Computed values

According to rev-vdW-DF2, the reaction CH3OH* → CH3O* + H* on Ir(211) precovered with 1.6 hfac per nm² (1.82 nm² cell, hfac: hexafluoroacetylacetonate) (remark: this method missed its lab check on clean surfaces' barriers) has a forward activation barrier from the adsorbed reactant of 0.86 eV and a reverse E_a relative to isolated adsorbed products of 1.18 eV. At the binary-encounter-Bethe (BEB) theory on Hartree-Fock orbitals with an ωB97M-V threshold level, gaseous VPhCl3 (name: trichloro(phenyl)vanadium) (remark: not checked against measurements) shows a total electron impact ionisation cross-section at 10 eV of 0.0535 Å², a total electron impact ionisation cross-section at 12 eV of 0.565 Å², a total electron impact ionisation cross-section at 15 eV of 2.76 Å², a total electron impact ionisation cross-section at 20 eV of 7.99 Å², a total electron impact ionisation cross-section at 30 eV of 15.5 Å² and a total electron impact ionisation cross-section at 50 eV of 21.9 Å². At the PBEsol on HSE06 geometries level, As(Ga) in beta-gallium sesquioxide (charge +1, spin 1/2, on the Ga site with 4 O at a mean 1.84 Å, about Cs symmetry, nucleus: Ga with 6 O at 1.92 to 2.11 Å, 3.54 Å from the atom with the most spin, mean of 2 alike) (remark: this charge is never the stable one) shows a ⁶⁹Ga quadrupole coupling constant of 17.5 MHz and an atomic spin population (Voronoi partitioning) of 0.008 electrons. At the harmonic transition-state theory on rev-vdW-DF2 level, the reaction Ti(N(CH3)2)3(Cp)* → Ti(N(CH3)2)3* + (Cp)* on Si-terminated C54-TiSi2(111) precovered with 2.8 (Cp) per nm² (cell cross-section 1.82 nm^2) (remark: this method missed its lab check on clean surfaces' barriers; may be too fast, as any rise to the separated fragments isn't counted) shows a log10 k_fwd (s⁻¹) at 200 °C of -18.1, a log10 k_fwd (s⁻¹) at 300 °C of -13.0, a log10 k_fwd (s⁻¹) at 400 °C of -9.4 and a log10 of the unblocked reaction probability per gas-surface encounter at 300 °C (no blocking by the layer) of -25.5. At the DFT (r2SCAN) level, a Ga atom (bonded to 4 O; 3.30 Å from the defect) at an O vacancy holding one H (charge +1; as H on metal; the missing O was bonded to 1 Ga and 3 Zn; nearest metals Ga at 1.8 Å, Zn at 2.0 Å, Zn at 2.3 Å, Zn at 2.8 Å and Ga at 3.4 Å) in amorphous In-Ga-Zn-O (In:Ga:Zn = 1:3:6) (remark: not checked against measurements; a learned potential made the glass; without the cell's charged background, about 0.2 eV higher per unit of positive charge; with the core hole its sign may differ) shows an initial-state Ga 1s core-level binding energy shift relative to the Ga average in the defect-free film of 0.07 eV and an initial-state ΔBE(Ga 1s) vs. the same atom without the defect of -0.04 eV. According to DFT (PBEsol), the band of the symmetric C-H stretch of CH3 bonded to Pt (3 modes per cell) at the reacting site after the step Pt(MeCp)Me3 → C9H15Pt* + H* (Pt(MeCp)Me3 dissociates at a C-H bond of the ring's methyl) on ruthenium(0001) carrying a quarter monolayer of oxygen in hcp hollows, (2×2) (supercell cross-section 1.0 nm²) (remark: not checked against measurements; the product may have lower forms) has an infrared intensity per cell for polarization perpendicular to the surface of 24 km/mol. According to DD-RSH-CAM, Mn on Zr's site in HfZrO4 (P-1) (an ordered alloy) (remark: this charge state isn't settled) has a nearest-neighbour Mn–O distance, charge state -1 of 1.86 Å, a Mn off-site displacement, q = -1 of 0.27 Å, a nearest-neighbour Mn–O distance, charge state -2 of 2.09 Å and a Mn off-site displacement, q = -2 of 0.07 Å. At the DFT (r2SCAN) level, a Zn atom (bonded to 4 O; to 5 O without the defect; 2.99 Å from the defect) at interstitial H (charge +1; as a hydroxyl; nearest metals Zn at 2.4 Å, In at 2.5 Å, Zn at 2.5 Å, In at 2.6 Å and Zn at 3.0 Å) in amorphous In-Zn-O with In:Zn = 1:3 (remark: not checked against measurements; a learned potential made the glass; without the cell's charged background, about 0.2 eV higher per unit of positive charge; with the core hole its sign may differ) shows an initial-state Zn 1s core-level binding energy shift relative to the Zn average in the defect-free film of -0.07 eV and an initial-state ΔBE(Zn 1s) vs. the same atom without the defect of -0.11 eV. According to r2SCAN with semicore states, a Ga atom (bonded to 4 O at 1.82 to 1.87 Å) (the lower in coupling of 2 such) in amorphous Ga-Zn oxide (Ga:Zn = 5:1) (defect-free, quenched sample 7) (remark: such values missed their lab check; a learned potential made the glass) has a ⁷¹Ga C_Q of -12.0 MHz. According to DFT (PBEsol), polar orthorhombic (Pca21) ZrO2 with La on 6.25% of the cation sites and compensating vacancies on 1.56% of the O sites (polar-phase (111) in-plane lattice, ε_∥ = -2%, this phase in its lowest-energy epitaxial orientation, single quasirandom Zr30La2O63 supercell) (remark: not checked against measurements) has an energy relative to the polar orthorhombic Pca2_1 film of -0.7 meV per formula unit. According to PBE0-D3(BJ)//ωB97X-D3(BJ), Hf(CH3O)3I + HI → Hf(CH3O)2I2 + CH3OH (gas-phase protonolysis) (remark: the same calculation in ωB97M-V missed its lab check on transition metals' reaction enthalpies) has an enthalpy of reaction at 298 K of -15.7 kJ/mol. According to r2SCAN + dilute-defect thermodynamics, one added atom of lutetium in intermetallic Al2Lu (Fd-3m, #227) (on an Al site, having kicked out the Al atom) (remark: not checked against measurements; may not be converged with the cell's size) has a low-temperature effective formation energy at exact stoichiometry of 5.07 eV. At the r2SCAN ΔSCF on r2SCAN+rVV10 geometries level, a C atom (bonded to H and 3 F) of intact adsorbed CHF3 on (-111)-oriented monoclinic ZrO2 after surface hydroxylation (4.5 × 10¹⁴ OH/cm² in bridging sites) (at a coverage of 0.75/nm²) (remark: not checked against measurements) shows an initial-state C 1s core-level shift vs. C bonded to H and 3 F in gas-phase CHF3 of 0.05 eV. According to r2SCAN on HSE06 geometries, Va(Si)-Bi(Si) in c-elemental silicon (charge +1, spin 1, about Cs symmetry, nucleus: Si with 3 Si at 2.34 to 2.37 Å and 1 Bi at 2.77 Å, 4.52 Å from the atom with the most spin) (remark: the ground state is unsure) has an atomic spin population (Voronoi partitioning) of 0.030 electrons. At the rev-vdW-DF2 level, the elementary step SiCl4* → SiCl3* + Cl* on the F-precovered (5.1 per nm²) Si-terminated IrSi(011) surface, axes b < a < c (cell cross-section 1.57 nm^2) (remark: this method missed its lab check on clean surfaces' barriers; the barrier may be too high, as the path starts above the reactants' lowest state; the surface itself rearranges; the layer rearranges into a higher form than its reference, and a lower one may exist) shows a forward activation barrier from the adsorbed reactant of 1.99 eV, a transition-state energy referenced to the vapour-phase reactant of 1.53 eV and a transition-state destabilisation relative to the clean surface, both energies referenced to the gas (positive = less stable) of 1.18 eV. At the r2SCAN+rVV10 level, the etch step (*NH)2(*O)SiF + H2O(g) → (*NH)2SiF(OH) + *OH (H2O breaking the Si-O back bond) on amorphous Si2N2O surface bearing 1.7 NH2 groups, 3.4 OH groups and 3.4 NH groups per square nanometer (at the Si initially coordinated to one F (1.59 Å), one O (1.64 Å) and two N (1.69, 1.71 Å), cleavage of its 1.64 Å bond, 1.18 nm² surface cell) (remark: not checked against measurements; its edge-sharing tetrahedra may be unusually reactive; one patch of a glass that a learned potential made; one site of one small amorphous model; the surface is metastable, as it has a lower form) shows an energy change on forming the product from the separated reactants of -0.61 eV.